orthorhombic Sn2ZnNa2S6 [Fdd2, #43], Li atom occupying a Na lattice site (Li_Na), 1 of 8 replaced; optPBE-vdW (remark: doubtful: it includes the strain energy of another functional's geometry); energy of substitution: 0.08 eV
Ca2RuH6 [Fm-3m], (111) surface, 12.3 Å film; DFT-HSE06; E_surf: 0.55 J/m²
triclinic AuAsTe [P-1, #2], (100) slab, t_film = 11.8 Å; DFT-HSE06; mean density of states in a window of roughly ±0.2 eV centred on EF: 0.274 states/eV per atom
orthorhombic FeCa3N3 [Cmcm, #63], (001) slab, t_film = 9.9 Å; DFT-r2SCAN; maximum spin magnetic moment on a single atom: 2.314 Bohr magnetons